Computed values

With HSE06 ΔSCF on r²SCAN+rVV10 geometries, we obtain for an S atom (in F3S; bonded to 3 F, and to O of the surface) of reacted SF4 (split into F3S (on Hf and O) and F (on Hf)) on bare monoclinic HfO2(-111) (coverage 0.76 per nm²) (remark: its lab check passed, but had no case like this; other products may be lower; less sure, as electrons probably drifted into a level that the hole pulls down) a BE(S 2p3/2) relative to E_vac of the surface prior to adsorption (single-line experimental calibration) of 175.11 eV.

With r²SCAN, we obtain for Ge grain-boundary diffusion in fcc Ir along the Σ5 (210)[001] symmetric tilt boundary (remark: this method missed its lab check) an energy of substitutional Ge above the most favourable Ge configuration there of 0.00 eV, an energy of the Ge_Ir–V_Ir pair relative to the most stable Ge state there of 1.10 eV and a relative stability of the Ge interstitial/interstitialcy (energy above the lowest-energy Ge state there) of 1.12 eV.

Calculations on one Ar atom in non-crystalline Hf₂Si₂O₅N₂ (at one cell's bottleneck, in a ring of 3 Hf, 1 Si, 3 N and 1 O atoms, centred 2.22 Å from the nearest atom of the undisturbed glass, closest contact Ar to N 2.50 Å) with PBE0-D3(BJ) on r²SCAN+rVV10 geometries (remark: not checked against measurements; a learned potential made the glass) yield a permeation barrier (highest point on the lowest-barrier path through the glass, relative to the free gas) of 3.51 eV and a migration energy Em (deepest site to the peak of the lowest-barrier path across the glass) of 3.29 eV.

Calculations on CCHCHC on O-precovered Rh(211) (16.9 O/nm²) (in-plane cell area 1.07 nm²) with RPBE//rev-vdW-DF2 (remark: the same calculation in rev-vdW-DF2 missed its lab check on clean surfaces; the surface itself rearranges; the layer rearranges into a higher form than its reference, and a lower one may exist; an adsorbed state may be short-lived; the layer has a lower arrangement that the search missed; may include a further rebuilding of the surface; the layer is metastable) yield a formation energy relative to CH₄(g) and H₂(g) of 7.87 eV and a coverage-induced change in adsorption energy from the clean surface (positive if weaker) of 2.59 eV.

Calculations on an O atom (bonded to 2 In and 2 Zn; 3.29 Å from the defect) at an O vacancy (charge 0; the missing O was bonded to 2 In, 1 Ga and 1 Zn; nearest metals Ga at 1.6 Å, In at 1.9 Å, Zn at 2.3 Å, In at 2.7 Å and Ga at 3.0 Å) in a-In–Ga–Zn–O with cation ratio In:Ga:Zn = 1:1:2 with r²SCAN (remark: such values missed their lab check; a learned potential made the glass; includes a lasting rearrangement of the glass) yield a ¹⁷O quadrupolar coupling constant C_Q of 1.53 MHz and an EFG tensor asymmetry of 0.76.

Calculations on the reaction Hf(CH3O)(MeCp)2(CH3)(g) + 1/3 Si3H8(g) → HfSi(s) + 2 cyclo[C(CH2)CHCHCHCH](g) + HCHO(g) + 7/3 H2(g) + CH4(g) with rev-vdW-DF2 (remark: this method missed its lab check, putting depositions too far uphill) yield a reaction energy from total electronic energies of 4.85 eV, a Gibbs free energy change at 200 °C for gaseous reactants and products each at 1 bar of 1.19 eV, a Gibbs free energy change at 300 °C for gaseous reactants and products each at 1 bar of 0.54 eV and a Gibbs free energy change at 400 °C for gaseous reactants and products each at 1 bar of -0.11 eV.

With harmonic transition-state theory on RPBE//rev-vdW-DF2, we obtain for the reaction SiCH3* → CH3* + Si* on Si/Ti-terminated C54-TiSi2(131) (axes a < b < c) a log10(k1/s⁻¹), forward step, T = 200 °C of 5.8, a log10(k1/s⁻¹), forward step, T = 300 °C of 7.1, a log10(k1/s⁻¹), forward step, T = 400 °C of 7.9 and a base-10 logarithm of the per-site reverse rate constant in s⁻¹ at 300 °C and unit coverages of 9.9.

Calculations on the reaction Al(CH3CH(CH2)CH3)(EtCp)* → Al(EtCp)* + CH3CH(CH2)CH3* on Al-terminated NiAl(100) with rev-vdW-DF2 yield an Al–C distance in the transition state, breaking bond of 3.59 Å, a ν_imag of the transition state (magnitude, slab frozen) of 47 1/cm, a transition-state net Bader charge of the adsorbate of -3.33 e and a ΔZPE‡ (forward) of -0.03 eV.

With HSE06-D3(BJ)//r²SCAN+rVV10, we obtain for the reaction GeH4(g) → GeH3* + H* (dissociative adsorption; GeH3 goes to the Al atom and H to the As atom) at two bonded surface atoms (bare Al and bare As) on clean AlAs(110) (1.36 nm² cell) (remark: not checked against measurements) a binding energy of the reactant to the surface (negative if bound) of -0.57 eV, a ΔE_rxn (separated reactants → product) of -0.17 eV and a reaction energy from infinitely separated reactants to the product, best site found of -0.98 eV.

Calculations on a Zn atom (bonded to 4 O; 2.37 Å from the defect) at interstitial H (charge -1; as a hydroxyl; nearest metals Zn at 2.4 Å, Ga at 2.4 Å, Ga at 2.4 Å, Zn at 2.5 Å and Ga at 2.6 Å) in gallium zinc oxide (amorphous, 2 Ga per 1 Zn) with LAK on r²SCAN geometries (remark: such values missed their lab check; a learned potential made the glass; metals trap two of the electrons; includes a lasting rearrangement of the glass) yield a ⁶⁷Zn quadrupole coupling constant (C_Q) of -34.5 MHz.

With r²SCAN+rVV10, we obtain for a surface Cu atom (bonded to O, and to C of the adsorbate; 0.5 Å below the adsorbate-free surface's top heavy atom) beside intact adsorbed Mo(CO)6 on bare Cu₂O(111) surface (areal coverage of 0.81 per square nanometer) (remark: another termination may be more stable; the surface is metastable, as it has a lower form; partly dissociated, with a bond stretched by over 18%; includes a rearrangement of the slab; a bond of the surface opens) an interatomic distance between bonded Cu and O atoms of 1.91 Å and a surface–adsorbate Cu–C bond length of 1.98 Å.

With HSE06-D3(BJ)//r²SCAN+rVV10 with a ωB97M-V cluster correction, we obtain for the etch step (*O)SiF3 + CF3(g) → *O• + SiF3(CF3)(g) (CF3• breaking the last Si-O back bond, from the Si side; once the site has reacted with 2 HF) on amorphous SiO₂ surface with an F coverage of 4.1 nm⁻² (bonded neighbors of one Si in the initial state: F (1.56 Å), F (1.57 Å), F (1.57 Å), O (1.60 Å), lateral cell area 1.45 nm²) (remark: not checked against measurements; one patch of a glass that a learned potential made; one site of one small amorphous model; other bonds change too; the surface is metastable, as it has a lower form) an energy of the separated products relative to the separated reactants of 2.99 eV, a final-state energy before desorption, relative to the separated reactants of 2.44 eV and a desorption energy of the volatile product of 0.54 eV.